Simulation summary

Within DFT-HSE06, germanium-III (strained +2.25% in shear between [110] and [001]) is found to have a theoretical energy gap of 0.91 eV. Within PBEsol+D3(BJ), Ba2MgF6 (barium magnesium fluoride) (I4/mmm) is found to have a theoretical energy gap of 6.87 eV.